First-principles data

With EAM (force field), we obtain for Ti2Cu3 in I4/mmm (+0.75% shear, axes [001] and [100]) a strain energy of 0.179 meV/atom and a σ_shear of 0.604 GPa.

With r2SCAN, we obtain for Na3TaF8 in C2/c (-1% biaxial strain parallel to (100)) a strain energy of 0.920 meV/atom and a mean in-plane stress σ_∥ (positive = tensile) of -0.830 GPa.

With SevenNet-l3i5 (machine-learned potential), we obtain for Ta3O8 in Pmma (+1.5% uniaxial strain along [010]) a strain energy of 4.883 meV/atom and a uniaxial tensile stress (negative in compression) of 7.429 GPa.

Calculations on Pb2MgSe3 in Immm (+1% biaxial strain in the (001) plane) with MACE-MPA-0 (machine-learned potential) yield a strain energy of 1.305 meV/atom and a mean in-plane stress σ_∥ (positive = tensile) of 0.761 GPa.

Calculations on ordered Cd0.75Mg0.25S0.5Se0.5 in Cmmm (uniaxially strained by +1% along [010]) with r2SCAN yield a strain energy of 0.568 meV/atom and a uniaxial tensile stress (negative in compression) of 0.975 GPa.

With PET-OMat-S (machine-learned potential), we obtain for Mn2Ge in P6_3/mmc (under uniaxial strain of -3% in the [0001] direction, other dimensions fixed) a strain energy of 8.241 meV/atom and a uniaxial tensile stress (negative in compression) of -7.305 GPa.

Calculations on RaMoF6 in R-3m (+2% biaxial strain parallel to (11-20)) with r2SCAN (remark: doubtful: the cells may be in different spin or electronic states, so their differences needn't come from the stated change) yield a strain energy of -15.52 meV/atom.

Calculations on fcc Ag (+1.5% biaxial strain parallel to (111)) with LAK (remark: doubtful: the k-mesh, or the interpolation on it, may be too coarse) yield a strain energy of 4.579 meV/atom and a mean in-plane stress σ_∥ (positive = tensile) of 1.783 GPa.

With PET-OMat-S (machine-learned potential), we obtain for TaNb2Ni2Al7 in Cm (uniaxially strained by -1.5% along [010]) a strain energy of 2.888 meV/atom and a uniaxial tensile stress (negative in compression) of -4.192 GPa.

With MACE-MPA-0 (machine-learned potential), we obtain for NbV5 in P-3m1 (uniaxially strained by +1% along [0001]) a strain energy of 0.300 meV/atom and a uniaxial tensile stress (negative in compression) of 0.708 GPa.

With r2SCAN, we obtain for α-Li3N (-2% biaxial strain parallel to (0001)) a strain energy of 4.750 meV/atom and a mean in-plane stress σ_∥ (positive = tensile) of -3.647 GPa.

Calculations on HfZrO4 in P-4m2 (+1.2% biaxial strain in the (001) plane) with PET-OMat-S (machine-learned potential) yield a strain energy of 5.549 meV/atom and a mean in-plane stress σ_∥ (positive = tensile) of 6.370 GPa.

Calculations on NaCl-type BaS (+2.4% biaxial strain in (111), no Poisson relaxation) with mBEEF yield a strain energy of 10.38 meV/atom and a mean in-plane stress σ_∥ (positive = tensile) of 2.155 GPa.

With r2SCAN, we obtain for NbMoCr3C2 in Cm (uniaxially strained by -2% along [001]) a strain energy of 2.277 meV/atom and a uniaxial tensile stress (negative in compression) of -3.038 GPa.

With rev-vdW-DF2, we obtain for β-As2Te3 in R-3m (+0.75% biaxial strain in the (0001) plane) a strain energy of 0.745 meV/atom and a mean in-plane stress σ_∥ (positive = tensile) of 0.575 GPa.

Calculations on ScHfTaO6 in P-31c (-1.5% biaxial strain parallel to (0001)) with PBEsol yield a strain energy of 6.871 meV/atom and a mean in-plane stress σ_∥ (positive = tensile) of -6.029 GPa.